Ge3 Ni1 Sr1 Y1 (Cmmm, no. 65) / r2SCAN meta-GGA / formation energy per atom: -0.7 eV per atom
NbO2 (P21/c) / r²SCAN+rVV10 / formation energy per atom: -2.8 eV per atom; vs experiment: NbO2 (I41/a): formation enthalpy = -796.2 kJ/mol (298 K)
LuNi2H6 (Fm-3m) / r2SCAN meta-GGA / formation energy per atom: -0.4 eV per atom
AcCu3Mn4O12 (Im-3) / r2SCAN meta-GGA / formation energy per atom: -1.9 eV per atom
As1 Cs7 P1 Pd1 (Amm2, no. 38) / r2SCAN meta-GGA / formation energy per atom: -0.3 eV per atom
Cl6 Li1 Mn1 W1 (P312, no. 149) / r²SCAN+U / formation energy per atom: -1.5 eV per atom
B2 Fe1 Mn1 (P2_1/m, no. 11) / r2SCAN meta-GGA / formation energy per atom: -0.4 eV per atom
Hg1 Pd2 Rb1 Tl1 (I-4m2, no. 119) / r2SCAN meta-GGA / formation energy per atom: -0.1 eV per atom
B2 Eu1 O6 Zr1 (R-3, no. 148) / r2SCAN meta-GGA / formation energy per atom: -3.1 eV per atom
Cs1 F5 Li4 (C2/m, no. 12) / DFT (PBE) / formation energy per atom: -2.9 eV per atom
B1 Os2 Ta1 (Cmcm, no. 63) / r2SCAN meta-GGA / formation energy per atom: -0.3 eV per atom
Au2 Cs4 Pd1 (I-42d, no. 122) / DFT (PBE) / formation energy per atom: -0.2 eV per atom
Ge4S3Cl2 (P-3m1) / rev-vdW-DF2 / formation energy per atom: -0.5 eV per atom
Au1 Rb1 S1 Se1 (Cmmm, no. 65) / r²SCAN+rVV10 / formation energy per atom: -0.7 eV per atom
La1 Na1 S2 (P4/mmm, no. 123) / HSE06 hybrid DFT / formation energy per atom: -2.0 eV per atom
Ca3AgRuO6 (R-3c) / r2SCAN meta-GGA / formation energy per atom: -2.2 eV per atom